Calculated properties

formula; space group; case; functional; remark; result
MgBeSe₂ (magnesium beryllium selenide); I-42d, tetragonal; (1 1 0) face, 8.0 Å thick film; DFT-r2SCAN; -; electron affinity 2.73 eV
intermetallic HfCoPtIn; R3m, rhombohedral; Va_Co⁰, 32-atom cell, μ_i = μ_i(pure element); DFT-HSE06; doubtful: it includes the strain energy of another functional's geometry; formation enthalpy 0.47 eV
cubic Laves phase Cr₂Nb; -; vanadium at the chromium position, sublattice concentration 1/16; DFT-HSE06; -; energy of substitution -1.53 eV
Pb₃Se₂S; Cmcm, orthorhombic; -; DFT-r2SCAN; -; mean nearest-neighbour (NN) distance of selenium for a coordination number of 6 3.094 angstrom
intermetallic Ag₄Cu₃; I4mm, tetragonal; (1 0 0) face, 4.2 Å thick film; DFT-r2SCAN; -; "mean nearest-neighbor separation 2.576 angstrom; slab thickness d between the centres of the outermost atoms 3.575 angstrom; shortest interatomic distance 2.329 angstrom"
MgZnO2; I-42d; neutral O vacancy, under +0.75% of biaxial strain in the (001) plane, 32-atom cell; DFT-PBEsol; -; "average nearest-neighbor outward relaxation at the defect site -0.097 angstrom; displacement d_max of the most displaced host atom 0.271 angstrom"
Ga₃AlMg₂Ge₂N₈; Cm, monoclinic; -; DFT-r2SCAN; -; "median optical excitation energy 7.876 eV; energy of mixing ΔE_mix (reference states: MgGa₂GeN₄ and MgAl₂GeN₄, both in space group Amm2) 1.101 meV per atom"
intermetallic Ca₂TaNb₃Ru₆; I4mm, tetragonal; -; DFT-r2SCAN; -; "crystal density 9.210 g/cc; mean nearest-neighbor separation 2.723 angstrom; a 4.502 angstrom; unit-cell parameter c 20.40 angstrom; mean nearest-neighbour (NN) distance of niobium for a coordination number of 8 2.704 angstrom; mean nearest-neighbour (NN) distance of tantalum for a coordination number of 8 2.703 angstrom"
Cs₂IrPdO₆ (cesium iridium palladium oxide); P-3m1, trigonal; Va_Cs⁰, 30-atom cell, μ_i = μ_i(pure element); DFT-HSE06; "not the ground state; doubtful: it includes the strain energy of another functional's geometry"; formation enthalpy 5.37 eV
intermetallic MgSc₂Au₄In; R-3m, rhombohedral; (11-20) face, 9.4 Å thick film; DFT-r2SCAN; -; work function Φ 4.00 eV
HfTi3O8; C222; neutral O interstitial, 36-atom cell; DFT-r2SCAN; -; calculated electronic gap between occupied and empty levels 2.817 eV
Zn₂WMoN₄ (zinc tungsten molybdenum nitride); P-6m2, hexagonal; (11-20) face, 7.2 Å thick film; PET-OMat-S (machine-learned potential); -; γ_surf 1.94 J m-2
BaOsRhP₂ (barium osmium rhodium phosphide); I-4m2, tetragonal; -; DFT-PBEsol; -; DOS within ~0.4 eV of E_F 0.399 states/eV per atom
intermetallic MnCoPtGa; -; slab model of the (110) surface, approximately 8 Å thick, with Ir on the outermost Co sites; SOGGA; -; net spin moment 1.09 Bohr magnetons per atom
SnGe₇SeTe₇; P1, triclinic; Va_Te⁰ (site 2 of 7), 32-atom cell, μ_i = μ_i(pure element); DFT-HSE06; doubtful: it includes the strain energy of another functional's geometry; formation enthalpy 1.68 eV
Mg6ZnGa; Amm2; neutral Mg vacancy (site 2 of 4), 32-atom cell, from the pure elements; DFT-PBEsol; -; formation enthalpy 0.54 eV
MoTaS₂Se₂; P2/m, monoclinic; 2D slab, layer count 2; DFT (LDA); -; DOS within ~0.2 eV of E_F 0.581 states/eV per atom
intermetallic Fe₂Pt₅Pd₅; C2/m, monoclinic; Ag_Pt (next to 2 Fe, 7 Pd and 3 Pt), sublattice concentration 1/15; DFT-r2SCAN; -; "a 11.66 angstrom; unit-cell edge length b 3.874 angstrom; unit-cell parameter c 8.753 angstrom; ⟨d⟩ from the doped site to its 12 NNs 2.784 angstrom; relative change in mean atomic volume 0.320 %"
NbRb₂Cl₄Br₂; I4/mmm, tetragonal; -; LDA+SOC; -; calculated bandgap energy 0.00 eV
Ti₈C₄NO₃; R-3m, rhombohedral; -; DFT (LDA); -; DOS within ~0.4 eV of E_F 0.386 states/eV per atom
IrAs3; Im-3; Pb substituting for As, 1 in 24; SCAN+rVV10; doubtful: it includes the strain energy of another functional's geometry; energy of substitution 2.00 eV
Mg2TiAu3; P4/mmm; (101) surface, 9.1 Å film; r2SCAN+D3(BJ)-ATM; doubtful; DOS spin polarization near E_F 27.19 %
intermetallic V₄Pt₅Au; P4/mmm, tetragonal; -; DFT-PBEsol; -; formation energy -0.50 eV atom⁻¹
Cd₂CsBO₃Cl₂; R32, rhombohedral; -; PBEsol+D3; -; "C33 17.12 GPa; C44 3.13 GPa; highest Gamma-point phonon wavenumber of the calculated cell 1242 cm-1; Poisson's ratio (Voigt–Reuss–Hill average) 0.368; longitudinal wave speed c_L in a polycrystal 3.109 km s⁻¹; transverse acoustic velocity v_T in polycrystalline form 1.419 km s⁻¹"